Computed values

- HfSn3O8 [Immm], neutral tin vacancy (site 2 of 2), supercell of 24 atoms: LDA cell spin magnetic moment 4 μ_B, max. atomic spin moment ms 0.738 μ_B
- MgTi2Nb [P4/mmm], hafnium replacing titanium, 1 out of 16: r2SCAN+SOC N(E) within ~0.4 eV of EF 1.228 states/eV per atom
- Cu6ZnO8 [I4/mmm], fluorine replacing oxygen, 1 out of 16: r²SCAN lattice parameter a 6.391 Å, lattice parameter c 9.041 Å, average distance from the impurity site to the 3 nearest atoms 1.961 Å, volume change per atom 1.244 %
- ordered In0.25Ga0.75P0.5Sb0.5 [C2]: GGA-PBEsol ΔHf -0.20 eV atom⁻¹